{"compound": "the reaction CCH2CH2CH(O)CHC* + O* → CCHCH2CH(O)CHC* + OH* on W(110)", "method": "r2SCAN+rVV10//rev-vdW-DF2", "remark": "not checked against measurements", "ΔEr (each adsorbed species calculated separately) [eV]": 1.11}
{"compound": "gas-phase dissociative electron attachment e⁻ + RhCp(thf) → Rh(thf) + Cp⁻", "system": "thf: tetrahydrofuran", "method": "PBE0-D3(BJ)//ωB97X-D3(BJ)", "remark": "not checked against measurements; a ground state's spin is unsure", "thermochemical reaction threshold ΔE(0 K) [eV]": 1.74}
{"compound": "the reaction chain-C6* → 2 CCC* on Si-terminated IrSi(011) (axes b < a < c)", "system": "chain-C6: a chain of bare carbon atoms", "method": "rev-vdW-DF2", "remark": "this method missed its lab check", "reaction barrier measured from the adsorbed reactant [eV]": 1.13}
{"compound": "hexagonal SiC (4H, P6₃mc) with 3.0×10²¹ Al atoms/cm³ occupying 6.25% of the Si positions", "system": "ordered array of neutral impurities on hexagonal (h) sites, 4 nearest-neighbor C, pure host's r2SCAN lattice, local symmetry 3m, spin-orbit coupling neglected", "method": "r2SCAN meta-GGA", "remark": "the same calculation in HSE06 missed its lab check; another form is close in energy, and other methods may prefer it", "rigid-band optical mass of the undoped host at the same hole density [m₀]": 1.13, "unscreened ħω_p (undoped host, rigid bands, same hole concentration) [eV]": 1.92}
{"compound": "reaction Ti(CH3CH(CH3)O)* → Ti(CH3C(CH3)O)* + H* on Si-terminated C49-TiSi2(021) (axes a < c < b)", "method": "harmonic transition-state theory on r2SCAN+rVV10//rev-vdW-DF2", "remark": "the same calculation in rev-vdW-DF2 missed its lab check on barriers; the barrier may be too low, as DFT didn't follow the whole path", "log10 of the forward rate coefficient in s⁻¹ at 200 °C": 4.1, "log10 of the forward rate coefficient in s⁻¹ at 300 °C": 5.6, "log10 of the forward rate coefficient in s⁻¹ at 400 °C": 6.7, "log10 kb (s⁻¹ per site, unit coverages) at 300 °C": 7.3}
{"compound": "single water molecule incorporated molecularly or as two hydroxyl groups in melt-quenched amorphous InGaZnO4 (270 K/ps)", "system": "at a site beside a void where it rests at charge 0 as two hydroxyls, with O bonded to Ga at 1.85 Å, In at 2.09 Å, and O bonded to Zn at 1.96 Å, Zn at 2.01 Å, Zn at 2.15 Å", "method": "DD-PBE0", "remark": "a learned potential made the glass; not checked against measurements, and a related check on crystals missed; one site in one model", "E(2 OH) − E(intact molecule) [eV]": -1.36}
{"compound": "Si dangling bond (backed by two O and one Si) with added H near the interface of SiO2 on Si(001) (model 2)", "system": "d_int = 0.9 Å (in a-SiO2, from interface #1)", "method": "HISS", "remark": "one site in one model; the defect moves or rebonds away from this site; a lower structure may be missing; the same calculation in HSE06 missed its lab check", "passivation energy relative to H2 molecules (negative if exothermic) with the Fermi level at Si midgap [eV]": -0.29}
{"compound": "hexagonal Al2La2I", "space_group": "P63/mmc, No. 194", "system": "geometry optimized at the r²SCAN level", "method": "LAK + Boltzmann transport with a constant mean free path", "remark": "the same calculation in r2SCAN missed its lab check; without dispersion, so weakly bound layers or chains may lie too far apart; the mean Hall coefficient's sign depends on the scattering that is assumed; so anisotropic that a polycrystal's value can lie far from the mean", "ordinary RH at 295 K (H ∥ a, low-field limit, negative if electron-like) [×10⁻¹⁰ m³/C]": 1.82, "low-field ordinary Hall coeff. (295 K, B ∥ c, n-type negative) [×10⁻¹⁰ m³/C]": -3.48, "direction-averaged initial slope dρ_H/dB of the ordinary Hall resistivity at 295 K (negative if electron-like) [×10⁻¹⁰ m³/C]": 0.058}
{"compound": "scandium-doped wurtzite GaN (41.7% of cation sites)", "system": "(0001) film, in-plane biaxial strain +1%, a single quasi-random Ga28Sc20N48 configuration", "method": "r2SCAN+rVV10", "mean BEC of Ga perpendicular to c [e]": 2.76, "mean Z*33 of Ga (3 ∥ c) [e]": 2.85, "mean BEC of Sc perpendicular to c [e]": 3.03, "mean Z*33 of Sc (3 ∥ c) [e]": 3.33, "mean BEC of N perpendicular to c [e]": -2.87, "mean Z*33 of N (3 ∥ c) [e]": -3.05}
{"compound": "rock salt ZnO with Mg on 33.3% of the cation sites", "system": "stress-free, one quasi-random Zn32Mg16O48 cell", "method": "HSE06 on r2SCAN+rVV10 geometries", "remark": "this method missed its lab check", "calculated band gap (counting any defect levels) [eV]": 3.54}
{"compound": "the aqueous equilibrium [Ge(OH)4] + C4H6O6 ⇌ [Ge(C4H4O6)(OH)2(H2O)] + H2O", "system": "ligand, in any protonation state: L-tartrate", "method": "LC-ωPBE-D3(BJ)/SMD//B3LYP-D4 with no outer waters", "remark": "not checked against measurements, and ωB97M-V/SMD's mean absolute error on binding constants is 8.1 log units", "log K at 25 °C": -0.3}
{"compound": "PtCl2⁺ + CO + 2e⁻ channel in electron ionization of gas-phase PtCl2(CO)", "method": "ωB97M-V//ωB97X-D3(BJ)", "remark": "not checked against measurements", "thermochemical reaction threshold ΔE(0 K) [eV]": 12.05}
{"compound": "cleavage of hydrogen from surface-bound CH3CH2C, with CH3CHC and H both staying adsorbed, on Mo3Si(110) terminated by silicon", "method": "r2SCAN+rVV10//rev-vdW-DF2", "remark": "the same calculation in rev-vdW-DF2 missed its lab check", "reaction barrier measured from the adsorbed reactant [eV]": 0.49}
{"compound": "Zr-doped SrTiO3 perovskite (5 Zr replacing Ti per 8 f.u.)", "system": "single-domain crystal at 0 K modeled by one zero-stress SQS, strain held fixed, space group P1, pseudocubic lattice constants a ≤ b ≤ c", "method": "r2SCAN+rVV10 with PBEsol's Born charges and ε∞", "remark": "not checked against measurements; the cell is polar, so this may be a frozen ferroelectric's response; omits the quantum motion that keeps real SrTiO3 non-polar", "secant permittivity along c between ±1 MV/cm": 64.4, "field-induced polarization at 1 MV/cm along c (stiffer field polarity) [μC/cm2]": 5.58, "stored energy per unit volume at 1 MV/cm applied along c in the stiffer sense [J/cm³]": 2.75, "P_ind (1 MV/cm, c axis, softer polarity) [μC/cm2]": 5.65, "stored energy density at 1 MV/cm along c (softer field polarity) [J/cm³]": 2.79}
{"compound": "hexagonal TaInS2", "space_group": "P-6m2, No. 187", "system": "geometry optimized at the r²SCAN level", "method": "r2SCAN with spin–orbit coupling + Boltzmann transport with a constant mean free path", "remark": "not checked against measurements", "relative resistivity change in a transverse magnetic field (orbital effect, averaged over three axes, B times mean free path of 100 T nm) [%]": 1.1, "relative resistivity change in a transverse magnetic field (orbital effect, averaged over three axes, B times mean free path of 1000 T nm) [%]": 33, "longitudinal orbital MR ratio [ρ(B) − ρ(0)]/ρ(0) at Bℓ = 100 T nm, three-axis mean [%]": 0.29, "longitudinal orbital MR ratio [ρ(B) − ρ(0)]/ρ(0) at Bℓ = 1000 T nm, three-axis mean [%]": 6.0}
{"compound": "wurtzite GaN with Ca on 16.7% of the cation sites and Hf on 16.7% of the cation sites", "system": "(0001) film at -2% biaxial strain, one quasi-random Ga32Ca8Hf8N48 cell", "method": "HSE06 on r2SCAN+rVV10 geometries", "remark": "this method missed its lab check", "calculated band gap (counting any defect levels) [eV]": 2.53}